First-principles data

surface reaction CH<sub>3</sub>N(CH)CH<sub>2</sub>_ads → CH<sub>3</sub>N(CH)CH_ads + H_ads on single-crystal Ni(111) by r2SCAN+rVV10//rev-vdW-DF2 (remark: the same calculation in rev-vdW-DF2 missed its lab check) -> activation barrier from the adsorbed reactant 0.51 eV
the reaction H2* → 2 H* on Al-terminated θ-CuAl2(001) precovered with 15.7 Al per nm², 1.46 nm² cell by r2SCAN+rVV10//rev-vdW-DF2 (remark: the same calculation in rev-vdW-DF2 missed its lab check on clean surfaces' barriers; a stray imaginary mode, so a lower structure may lie near; the surface itself rearranges) -> activation barrier from the adsorbed reactant 0.62 eV
reaction Rh(EtCp)(chd)* → Rh(chd)* + (EtCp)* on Rh(111), chd: 1,3-cyclohexadiene by rev-vdW-DF2 (remark: this method missed its lab check; the path may rise further; only an estimate, as no saddle converged) -> activation barrier from the adsorbed reactant 0.37 eV, energy of the transition state relative to the gas-phase reactant -1.13 eV
surface reaction Mo(CO)<sub>2</sub>(ad) → Mo(CO)(ad) + CO(ad) on Si-terminated MoSi<sub>2</sub>(10-11) (hexagonal phase) by r2SCAN+rVV10//rev-vdW-DF2 (remark: the same calculation in rev-vdW-DF2 missed its lab check; the surface itself rearranges; only an estimate, as no saddle converged) -> activation barrier from the adsorbed reactant 0.83 eV
the reaction Al(CH3CH(CH2)CH3)(acac)* → Al(acac)* + CH3CH(CH2)CH3* on Al-terminated RuAl(100), acac: acetylacetonate by RPBE//rev-vdW-DF2 -> activation barrier from the adsorbed reactant 1.14 eV
reaction Si(CH3)3(OC(CF3)(CHC(CF3)(O)))* → hfac* + Si(CH3)3* on Cu(111), hfac: hexafluoroacetylacetonate by optB88-vdW//rev-vdW-DF2 (remark: the same calculation in rev-vdW-DF2 missed its lab check) -> activation barrier from the adsorbed reactant 1.48 eV, energy of the transition state relative to the gas-phase reactant 0.47 eV
the reaction Co(CO)3(NO)* → Co(CO)3* + NO* on Si-terminated CoSi2(111) precovered with 2.7 O per nm², 1.12 nm² cell by r2SCAN+rVV10//rev-vdW-DF2 (remark: the same calculation in rev-vdW-DF2 missed its lab check on clean surfaces' barriers; the surface itself rearranges; DFT didn't follow the whole path) -> activation barrier from the adsorbed reactant 0.66 eV, reverse activation barrier from the separately adsorbed products 2.91 eV, energy of the transition state relative to the gas-phase reactant 0.05 eV
surface reaction MoOCl<sub>4</sub>_ads → MoCl<sub>4</sub>_ads + O_ads on single-crystal Mo(110) by optB88-vdW//rev-vdW-DF2 (remark: the same calculation in rev-vdW-DF2 missed its lab check; the saddle has no imaginary mode on a rigid slab; it probably has a faster way to split; further bonds break past the saddle) -> activation barrier from the adsorbed reactant 0.12 eV, energy of the transition state relative to the gas-phase reactant -5.86 eV